{"formula": "uncovered Ru(10-10) substrate", "case": "recoil ejection of Ru from the surface, initial kinetic energy 11.24 eV on the highest Ru atom (Ru-Ru bonds to the surface: 8), velocity 25° from the outward normal at a random open azimuth, 0.92 nm² cell, 0 K, one trajectory", "xc": "r2SCAN molecular dynamics", "attractive force drawing Ru back to the surface after 12.9 fs [eV/Å]": 2.31, "attractive force drawing Ru back to the surface after 25.44 fs [eV/Å]": 2.63, "attractive force drawing Ru back to the surface after 41.23 fs [eV/Å]": 3.05, "attractive force drawing Ru back to the surface after 56.03 fs [eV/Å]": 2.84, "attractive force drawing Ru back to the surface after 75 fs [eV/Å]": 2.26, "attractive force drawing Ru back to the surface after 98.89 fs [eV/Å]": 1.61}
{"formula": "single Co impurity atom in amorphous BN with sp² bonding", "case": "in the -1 charge state, mean over the most stable site of each cell", "xc": "DFT (r2SCAN)", "remark": "this method missed its lab check; the glass is a bond-switching model; the guest binds to a flaw of the glass in some cells", "nearest-neighbour distance from Co [angstrom]": 1.95}
{"formula": "AlAs", "case": "complex of As-site O and a H interstitial defect, charge +2, Cs symmetry, local vibrational mode: the highest of 7, mainly a stretch of O-H", "xc": "DFT (r2SCAN)", "harmonic frequency ω [cm-1]": 3493, "vibrational wavenumber in the harmonic approximation using a cell with 64 sites and a single k point [cm-1]": 3504, "harmonic frequency with the defect's H replaced by D [cm-1]": 2542, "ω_harm (¹⁶O→¹⁸O at defect O) [cm-1]": 3482}
{"formula": "F_O defect in a-In-Ga-Zn-O with a cation ratio of In:Ga:Zn = 1:4:1", "case": "O site, d(O–Ga) = 1.82, 2.03, 2.18 Å and d(O–In) = 2.34 Å in the defect-free cell", "xc": "HISS", "remark": "a learned potential made the glass; not checked against measurements; one site in one model", "reaction energy for filling the oxygen vacancy with ½F2 (charge state 0 → +1, Fermi level at the CBM, negative if favorable) [eV]": -4.18, "reaction energy for filling the oxygen vacancy with ½F2 (charge state +2 → +1, Fermi level at the CBM, negative if favorable) [eV]": -5.51}
{"formula": "YAG (Y3Al5O12)", "sg": "Ia-3d", "case": "Li on Y's site", "xc": "hybrid DFT (HSE06)", "remark": "the host's gap may be too narrow", "charge-state transition level (4+/+) referenced to the VBM [eV]": 0.35, "charge-state transition level (4+/+) under the CBM [eV]": 5.93, "charge-state transition level (+/0) referenced to the VBM [eV]": 0.61, "charge-state transition level (+/0) under the CBM [eV]": 5.68, "charge-state transition level (0/-) referenced to the VBM [eV]": 1.22, "charge-state transition level (0/-) under the CBM [eV]": 5.07}
{"formula": "a-In-Zn-O (cation ratio In:Zn = 2:1)", "case": "H atom (neighbours Zn at 1.71 Å (which has 3 O), In at 1.88 Å (5 O); nearest O at 2.60 and 2.64 Å; H at 2.26 Å) at an O vacancy holding two H (charge 0; as two H on metals; the missing O was bonded to 2 In and 2 Zn; nearest metals Zn at 2.1 Å, In at 2.3 Å, In at 2.5 Å, In at 3.0 Å and Zn at 3.3 Å)", "xc": "LAK on r2SCAN geometries", "remark": "such values missed their lab check, which had only other elements; a learned potential made the glass; includes a lasting rearrangement of the glass", "quadrupolar coupling C_Q(²H) [MHz]": 0.059, "asymmetry parameter of the nuclear quadrupole interaction": 0.29}
{"formula": "gas-phase dissociative ionization e⁻ + TeH(NHtBu) → Te(NHtBu)⁺ + H + 2 e⁻", "xc": "B2GP-PLYP-D3(BJ)//ωB97X-D3(BJ)", "remark": "not checked against measurements; a ground state's spin is unsure", "thermochemical threshold at 0 K [eV]": 9.86}
{"formula": "ceria (CeO2)", "sg": "No. 225", "case": "Ce-site K", "xc": "DD-RSH-CAM", "highest stable charge state [e]": 1, "lowest value of q among the stable charge states [e]": -3}
{"formula": "Mg dissolved interstitially in a-SiCN:H with 21% H", "case": "in the 0 charge state, mean over the most stable site of each cell", "xc": "DFT (r2SCAN)", "remark": "not checked against measurements; the glass is a bond-switching model; the guest binds to a flaw of the glass in some cells; the glass settled further in some cells", "insertion energy relative to bulk Mg [eV]": -1.34, "solution energy relative to a free Mg atom [eV]": -3.05}
{"formula": "(001) facet of monoclinic HfO2 hydroxylated to 7.6 bridging OH sites per nm²", "case": "band of the antisymmetric Hf-O stretch of O bonded to three Hf (the 3rd highest in wavenumber of 3 such; one mode per cell) at the reacting site before the step O-H* + (O)2HfCl2* → (O)3HfCl* + HCl (earlier: HfCl4 binds at O-H and loses Cl as HCl, then the grafted group loses Cl as HCl to another O-H; one surface proton had also moved), slab model with a cell area of 1.1 nm²", "xc": "r2SCAN+rVV10", "remark": "such values missed their lab check in r2SCAN+rVV10; less sure, as it couples to atoms that were held", "harmonic frequency ω [cm-1]": 599, "harmonic wavenumber after deuteration (H → D) [cm-1]": 610}
{"formula": "nitrided 4H-SiC(11-20)/SiO2 stack", "case": "C on Si's site (charge 0; 2.3 Å into the 4H-SiC from the interface; nearest its centre are C at 0.0 Å, N at 1.6 Å and C at 1.6 Å) in a stack", "xc": "PBEsol on HSE06 geometries", "remark": "atoms' shifts narrowly missed their lab check; one small model of the interface", "defect-induced Si 2p BE shift without final-state effects (mean of 2 atoms 3.1 Å from the defect center, lower signed value of the 2 site types there) [eV]": -0.03, "initial-state Si 2p BE shift due to the defect for the atom with the higher of 2 distinct values 3.1 Å from its center [eV]": 0.03, "initial-state C 1s binding energy shift due to the defect, for a single atom 3.2 Å from the defect centre [eV]": -0.12, "initial-state Si 2p binding energy shift due to the defect, for a single atom 3.2 Å from the defect centre [eV]": 0.08}
{"formula": "WC", "sg": "No. 187", "case": "N interstitial defect, minimum-energy N_C kick-out configuration, N adjacent to 1 C, C host atoms displaced from lattice sites", "xc": "DFT (r2SCAN)", "d_min(N-C) [angstrom]": 1.28, "off-center displacement of N from the vacancy at the nearest ideal C site [angstrom]": 0.65}